Simulation summary

- Y2ScNbO7 (space group Cm), (010) surface, 14.4 Å film: PBE ionization potential 5.46 eV
- Sn₂HfSSe₅ (space group Cm, monoclinic), two-dimensional (2D) nanosheet, 1 layer: LDA (remark: doubtful) ionization potential 6.07 eV
- SnTe (space group R-3m, rhombohedral), two-dimensional (2D) nanosheet, 3 layers: HSEsol ionization potential 4.35 eV
- BiLiO₃ (space group R-3c, rhombohedral), (11-20) surface, 8.1 Å film: PBEsol ionization potential 7.16 eV
- MgGeO₃ ilmenite, (0001) surface, 9.3 Å film: r2SCAN ionization potential 5.85 eV
- chalcopyrite AlCuTe₂, (110) surface, 8.6 Å film: PBE ionization potential 5.02 eV
- ordered Ga₀.₅Al₀.₅P (space group R3m, rhombohedral), (11-20) surface, 9.6 Å film: PBEsol ionization potential 5.54 eV
- 2H-WSSe, two-dimensional (2D) nanosheet, 2 layers: r2SCAN+rVV10 (remark: doubtful) ionization potential 5.86 eV